{"formula": "TiN", "sg": "Fm-3m", "case": "free-standing 0.63 nm diameter [111] nanowire, 24 atoms per repeat, as Ti12N12", "xc": "r2SCAN meta-GGA", "remark": "magnetic here, unlike the bulk, perhaps spuriously; another spin state competes", "electronic density of states at the Fermi energy, N(EF) [states/(eV atom)]": 0.249}
{"formula": "RuSi", "sg": "Pm-3m", "case": "randomly placed Cl atoms on Si sites, 6.1 per 100 lattice sites, or 12% of the Si sites", "xc": "DFT (PBEsol)", "electronic density of states at the Fermi energy, N(EF) [states/(eV atom)]": 0.32}
{"formula": "NiAl", "sg": "Pm-3m", "case": "randomly placed Pd atoms on Ni sites, 6.1 per 100 lattice sites, or 12% of the Ni sites", "xc": "DFT (PBEsol)", "electronic density of states at the Fermi energy, N(EF) [states/(eV atom)]": 0.38}
{"formula": "AuAl2", "sg": "Fm-3m", "case": "free-standing 1.73 nm thick (111) film, 15 atomic layers, both faces Al-terminated and cut 0.87 Å above the next Au layer", "xc": "PBEsol + non-self-consistent spin-orbit coupling on rescaled r2SCAN geometries", "electronic density of states at the Fermi energy, N(EF) [states/(eV atom)]": 0.390}